Computed values

With DFT-r2SCAN, we obtain for Si_Ga near the Si3N4/GaN heterointerface on the polar faces (d = 3.3 Å into GaN, interface 1: Ga-polar GaN(0001)/Si3N4) (remark: one site in one model; shallow levels aren't counted) a defect charge q stable over the whole GaN bandgap of 1 e.